Within PBEsol, Hf3NbO8 (hafnium niobium oxide) [I-42m, No. 121] (ε_[001] = -1%, uniaxial) is found to have a calculated energy gap of 0.00 eV.
Within HSE06@PBE, HfZr3O8 [Pmm2] (+3% biaxial strain in the (010) plane) is found to have a calculated smallest direct gap of 6.153 eV.
WC-type niobium nitride (at 4 GPa) was studied in PBE, where its minimum optical phonon frequency ω_min at the Γ point (imaginary modes negative) equals 514.4 1/cm.
Ge2SiN4 [Pm, No. 6] ((001) in-plane biaxial strain of +3%, no out-of-plane cell relaxation) was studied in PBEsol, where its mean distance to the closest neighbouring atom equals 1.816 angstrom, its min. N–1NN distance equals 1.759 angstrom and its distance from nitrogen to the furthest atom in its first coordination sphere equals 1.907 angstrom.